Simulation summary

When Ni solutes at the symmetric Σ3 (111)[1-10] tilt boundary in bcc Mo (substituting for Mo, 2.91 solute atoms per nm²) is calculated with r²SCAN + Landauer transport (remark: this method missed its lab check on pure metals' clean boundaries), the specific resistance added to the clean boundary's is 0.022 fΩ m², the specific resistance is 0.806 fΩ m², the mean electron reflection probability is 49.4 % and the Landauer conductance per area is 0.6127 ×10¹⁵ S/m². We ran LAK + Landauer transport on fcc Cu asymmetric Σ75 grain boundary (3 -4 0)/(2 -11 10) (52.2°) with interstitial N (site ranked 64 of 90 from the most stable by a learned potential, 1.04 solute atoms per nm²) (remark: the same calculation in r2SCAN missed its lab check on pure metals' clean boundaries) and found that its specific resistance added to the clean boundary's is 0.148 fΩ m², its specific resistance is 0.350 fΩ m², its mean electron reflection probability is 29.0 % and its Landauer conductance per area is 0.8284 ×10¹⁵ S/m².